Computed values

| Compound | Space group | Theory | Remark | ΔE relative to the Fmm2 configuration [meV atom⁻¹] |
|---|---|---|---|---|
| Cr3FeCo4 | P2_1/m | SG4 | doubtful: it includes the strain energy of another functional's geometry | 0.622 |
| Cu2HgSnS2Se2 | C2 | DFT-LDA | doubtful: it includes the strain energy of another functional's geometry | 0.031 |